Simulation summary

ordered Hf<sub>0.25</sub>Zr<sub>0.25</sub>Ti<sub>0.5</sub>O<sub>2</sub> (Imm2, #44) was studied in PBE, where its highest Gamma-point phonon wavenumber of the calculated cell equals 772.9 cm^-1.
The point defect P<sub>N</sub> (next to 6 Nb) in TaNb<sub>2</sub>N<sub>3</sub> (P-6m2, #187) (1 in 12) was studied in PBEsol, where its substitution energy equals 2.97 eV.
Within PBE, ordered Zr<sub>0.5</sub>Ti<sub>0.5</sub>S<sub>2</sub> (P2<sub>1</sub>/m, #11) is found to have a calculated max. energy gap near E<sub>F</sub> of 0.471 eV and a calculated gap between the highest occupied and lowest unoccupied levels of 0.471 eV.
PdPTe (0 1 0) (Cm, #8) (5.4 Å film) was studied in LDA, where its E<sub>surf</sub> equals 0.87 J/m².